{"formula": "orthorhombic MgHg4SeTe4", "sg": "Imm2", "xc": "DFT-LDA", "remark": "doubtful: it includes the strain energy of another functional's geometry", "formation energy per atom [eV atom⁻¹]": -0.30}
{"formula": "cubic RuBi2", "sg": "Fm-3m", "xc": "DFT-LDA", "formation energy per atom [eV atom⁻¹]": 0.22}
{"formula": "hexagonal IrCo5", "sg": "P-62m", "xc": "r2SCAN+rVV10", "formation energy per atom [eV atom⁻¹]": 0.00}
{"formula": "Co6IrPt", "sg": "P4/mmm", "xc": "DFT-LDA", "remark": "doubtful: it includes the strain energy of another functional's geometry", "formation energy per atom [eV atom⁻¹]": 0.08}
{"formula": "tetragonal Cd8Ge", "sg": "I4/mmm", "xc": "HSE06 hybrid DFT", "formation energy per atom [eV atom⁻¹]": 0.06}
{"formula": "Sc5HfN6", "sg": "C2/m", "xc": "DFT (PBEsol)", "formation energy per atom [eV atom⁻¹]": -2.14}
{"formula": "tetragonal Re4Fe2PtPd3", "sg": "P4mm", "xc": "DFT (PBEsol)", "formation energy per atom [eV atom⁻¹]": 0.28}
{"formula": "MoSn3Se8", "sg": "P-3m1", "xc": "rev-vdW-DF2", "formation energy per atom [eV atom⁻¹]": -0.30}
{"formula": "hexagonal ZrCu2Pb", "sg": "P6_3/mmc", "xc": "LAK", "formation energy per atom [eV atom⁻¹]": 0.02}
{"formula": "hexagonal Nb2Mn3Pt", "sg": "P6_3/mmc", "xc": "DFT-LDA", "remark": "doubtful: it includes the strain energy of another functional's geometry", "formation energy per atom [eV atom⁻¹]": -0.32}
{"formula": "monoclinic K3BSb2", "sg": "C2/c", "xc": "HSE06 hybrid DFT", "formation energy per atom [eV atom⁻¹]": -0.21}
{"formula": "orthorhombic Nb2B3", "sg": "Cmcm", "xc": "PET-MAD-S 1.6 (machine-learned potential)", "formation energy per atom [eV atom⁻¹]": -0.84}
{"formula": "monoclinic Tl2Rb2TeSe", "sg": "C2/c", "xc": "vdW-DF", "remark": "doubtful: it includes the strain energy of another functional's geometry", "formation energy per atom [eV atom⁻¹]": -0.77}
{"formula": "Mo4Mn5CrFe2", "sg": "C2/m", "xc": "SOGGA", "formation energy per atom [eV atom⁻¹]": -0.08}
{"formula": "rhombohedral CO2", "sg": "R-3c", "xc": "optB86b-vdW", "remark": "doubtful: it includes the strain energy of another functional's geometry", "formation energy per atom [eV atom⁻¹]": -1.37}
{"formula": "rhombohedral In4AlSb5", "sg": "R-3m", "xc": "DFT (PBEsol)", "formation energy per atom [eV atom⁻¹]": 0.01}
{"formula": "Ga2AlN2P", "sg": "Imm2", "xc": "DFT (PBEsol)", "formation energy per atom [eV atom⁻¹]": -0.52}
{"formula": "Fe4CoSi2", "sg": "R-3m", "xc": "BEEF-vdW", "remark": "doubtful: it includes the strain energy of another functional's geometry", "formation energy per atom [eV atom⁻¹]": -0.30}
{"formula": "Ba4NiAu", "sg": "C2/m", "xc": "MACE-MPA-0 (machine-learned potential)", "formation energy per atom [eV atom⁻¹]": -0.23}
{"formula": "NiCo3Ge3Si", "sg": "R3", "xc": "HSE06 hybrid DFT", "remark": "doubtful: it includes the strain energy of another functional's geometry", "formation energy per atom [eV atom⁻¹]": -0.07}
{"formula": "tetragonal CrPt6Pb", "sg": "P4/mmm", "xc": "DFT-LDA", "remark": "doubtful: it includes the strain energy of another functional's geometry", "formation energy per atom [eV atom⁻¹]": -0.07}
{"formula": "trigonal Ta2Nb2CN", "sg": "P3m1", "xc": "DFT (PBEsol)", "formation energy per atom [eV atom⁻¹]": -0.80}
{"formula": "trigonal CuZrN2", "sg": "P3m1", "xc": "RPA@r2SCAN", "formation energy per atom [eV atom⁻¹]": -0.56}
{"formula": "cubic Au2MoO4", "sg": "Fd-3m", "xc": "DFT (PBEsol)", "formation energy per atom [eV atom⁻¹]": -0.69}
{"formula": "wurtzite HgSe", "experiment": "HgSe (α, F-43m): formation enthalpy = -57 kJ/mol (298.15 K, third-law evaluation, uncertainty 20, torsion-effusion vapour pressure)", "xc": "r2SCAN meta-GGA", "formation energy per atom [eV atom⁻¹]": -0.25}
{"formula": "tetragonal Pb2Zn2SeTe3", "sg": "P-4m2", "xc": "WC", "remark": "doubtful: it includes the strain energy of another functional's geometry", "formation energy per atom [eV atom⁻¹]": -0.23}
{"formula": "trigonal Ta4Al2CN", "sg": "P-31m", "xc": "DFT (PBEsol)", "formation energy per atom [eV atom⁻¹]": -0.66}
{"formula": "cubic Ge2SnTiO6", "sg": "Fm-3m", "xc": "DFT (PBEsol)", "formation energy per atom [eV atom⁻¹]": -1.56}
{"formula": "monoclinic C6ClI2N3O6", "sg": "C2", "xc": "r2SCAN+D3(BJ)", "remark": "doubtful: it includes the strain energy of another functional's geometry", "formation energy per atom [eV atom⁻¹]": 0.02}
{"formula": "TaW3S4Se4", "sg": "Imm2", "xc": "PET-OMat-S (machine-learned potential)", "remark": "doubtful: it includes the strain energy of another functional's geometry", "formation energy per atom [eV atom⁻¹]": -0.73}
{"formula": "cubic Ti2MoNi", "sg": "Fm-3m", "xc": "LAK", "remark": "doubtful: it includes the strain energy of another functional's geometry", "formation energy per atom [eV atom⁻¹]": -0.22}
{"formula": "orthorhombic YAg4Ga", "sg": "Cmmm", "xc": "PET-OMat-S (machine-learned potential)", "formation energy per atom [eV atom⁻¹]": -0.21}